Calculated properties

Task: estimate the PBE result for the (010) surface of TiVO4 (Cmmm) (9.9 Å film).
Answer: near-Fermi-level density of states (DOS, window half-width ≈ 0.2 eV) 0.350 states/eV per atom, spin polarization around the Fermi energy 99.92 % and largest atomic spin magnetic moment 1.035 μ_B

Q: What does PBE give for a (001) film of IrCo (about 9 Å thick ({311} on the underlying cubic axes), with Pt for the outermost Ir)?
A: The near-Fermi-level density of states (DOS, window half-width ≈ 0.2 eV) is 1.459 states/eV per atom, the spin polarization around the Fermi energy is -41.19 % and the largest atomic spin magnetic moment is 1.846 μ_B.

Q: What does PBEsol give for the (11-20) surface plane of tantalum tungsten nitride (TaWN₂) (P3m1) (4.5 Å thick)?
A: The near-Fermi-level density of states (DOS, window half-width ≈ 0.2 eV) is 0.375 states/eV per atom.

Q: What does PBEsol give for the (11-20) surface plane of titanium niobium nitride (TiNbN₂) (P3m1) (9.6 Å thick)?
A: The near-Fermi-level density of states (DOS, window half-width ≈ 0.2 eV) is 0.548 states/eV per atom.

Task: estimate the PBEsol result for a (010) film of Ca2SnGe (about 9 Å thick (on the ordered crystal's own axes), with Ba for the outermost Ca).
Answer: near-Fermi-level density of states (DOS, window half-width ≈ 0.2 eV) 0.656 states/eV per atom

Q: What does PBEsol give for a (11-20) film of MoB2 (about 11 Å thick, with W for the outermost Mo)?
A: The near-Fermi-level density of states (DOS, window half-width ≈ 0.2 eV) is 0.476 states/eV per atom.

Task: estimate the PBEsol result for the (001) surface plane of C54 titanium disilicide (4.3 Å thick).
Answer: near-Fermi-level density of states (DOS, window half-width ≈ 0.2 eV) 0.773 states/eV per atom

Task: estimate the LDA result for a 2D sheet of yttrium monobromide (YBr) (P-3m1) (layer count 2).
Answer: near-Fermi-level density of states (DOS, window half-width ≈ 0.2 eV) 1.374 states/eV per atom

Task: estimate the PBEsol result for the (11-20) surface of MnHgTe2 (R3m) (6.8 Å film) (remark: not the ground state; doubtful).
Answer: near-Fermi-level density of states (DOS, window half-width ≈ 0.2 eV) 0.172 states/eV per atom and spin polarization around the Fermi energy -43.95 %

Task: estimate the r2SCAN+rVV10 result for the (100) surface plane of D023 hafnium trialuminide (6.0 Å thick).
Answer: near-Fermi-level density of states (DOS, window half-width ≈ 0.2 eV) 0.589 states/eV per atom

Q: What does PBE give for cubic zirconium(IV) carbide?
A: The near-Fermi-level density of states (DOS, window half-width ≈ 0.2 eV) is 0.153 states/eV per atom and the mean Fermi velocity ⟨vF⟩ is 5.624 10⁵ m/s.

Q: What does LDA give for the (010) surface plane of hafnium zirconium titanium nitride (HfZrTiN₃) (Imm2) (9.0 Å thick)?
A: The near-Fermi-level density of states (DOS, window half-width ≈ 0.2 eV) is 0.463 states/eV per atom.

Task: estimate the AM05 result for palladium nickel silicide (PdNiSi₂) (Pmn2₁) (remark: doubtful).
Answer: near-Fermi-level density of states (DOS, window half-width ≈ 0.2 eV) 0.238 states/eV per atom

Task: estimate the LDA result for the (100) surface plane of ordered Si₁.₅Ge₀.₅C (I-4m2) (6.5 Å thick).
Answer: near-Fermi-level density of states (DOS, window half-width ≈ 0.2 eV) 0.196 states/eV per atom

Q: What does r2SCAN give for PdNi2 (P-3m1)?
A: The near-Fermi-level density of states (DOS, window half-width ≈ 0.2 eV) is 1.223 states/eV per atom, the mean Fermi velocity ⟨vF⟩ is 3.079 10⁵ m/s, the spin polarization around the Fermi energy is -74.33 % and the largest atomic spin magnetic moment is 0.858 μ_B.

Task: estimate the r2SCAN+D4 result for the (100) surface of Ag3Sb (Pmmn) (4.9 Å film).
Answer: near-Fermi-level density of states (DOS, window half-width ≈ 0.2 eV) 0.154 states/eV per atom

Q: What does RPBE give for a (100)-cut slab of NbMo intermetallic (~8 Å thick, outermost Mo replaced by W) (remark: doubtful)?
A: The near-Fermi-level density of states (DOS, window half-width ≈ 0.2 eV) is 1.125 states/eV per atom.

Task: estimate the PBEsol result for the (11-20) surface plane of CaIn₂ intermetallic (P6₃/mmc) (9.7 Å thick) (remark: doubtful).
Answer: near-Fermi-level density of states (DOS, window half-width ≈ 0.2 eV) 0.600 states/eV per atom

Task: estimate the RPBE result for the (100) surface of Mn2FeSn (Ama2) (4.2 Å film).
Answer: near-Fermi-level density of states (DOS, window half-width ≈ 0.2 eV) 0.932 states/eV per atom, spin polarization around the Fermi energy -58.71 % and largest atomic spin magnetic moment 3.556 μ_B

Q: What does revPBE give for a (001) film of Ba2IrO4 (about 13 Å thick (on the ordered crystal's own axes))?
A: The near-Fermi-level density of states (DOS, window half-width ≈ 0.2 eV) is 0.527 states/eV per atom.

Q: What does LDA (VWN) give for the (110) surface plane of Ti₂Ag intermetallic (I4/mmm) (12.1 Å thick)?
A: The near-Fermi-level density of states (DOS, window half-width ≈ 0.2 eV) is 1.347 states/eV per atom.

Task: estimate the PBEsol result for the (110) surface plane of Ru₂CoNi intermetallic (Pmmm) (8.4 Å thick).
Answer: near-Fermi-level density of states (DOS, window half-width ≈ 0.2 eV) 1.382 states/eV per atom, spin polarization around the Fermi energy -7.26 % and largest atomic spin magnetic moment 1.198 μ_B

Task: estimate the PBE result for the (001) surface of HfVGe (I4/mmm) (14.4 Å film).
Answer: near-Fermi-level density of states (DOS, window half-width ≈ 0.2 eV) 0.665 states/eV per atom

Q: What does PBE+SOC give for a (0001) film of K (about 8 Å thick)?
A: The near-Fermi-level density of states (DOS, window half-width ≈ 0.2 eV) is 0.768 states/eV per atom.